r²SCAN+rVV10 gives a CuAl (11-2)/As2Se3 (010) stack (remark: this method failed a lab check: work of separation) a work of separation of 1.03 J/m².
r²SCAN+rVV10 gives a Nb2O5 (111)/InTaO4 (010) stack a work of separation of 1.00 J/m², a shortest distance across of 2.11 Å and an interface dipole of 0.374 eV.
r²SCAN+rVV10 gives Fd-3m Ge(111) on P63mc InN(10-10) a work of separation of 2.06 J/m², a shortest distance across of 1.95 Å and an interface dipole of 0.860 eV.
r²SCAN+rVV10 predicts that a PrMg (100)/β-W (100) stack has a work of separation of 3.11 J/m², a shortest distance across of 2.89 Å and a contact potential of -2.54 eV.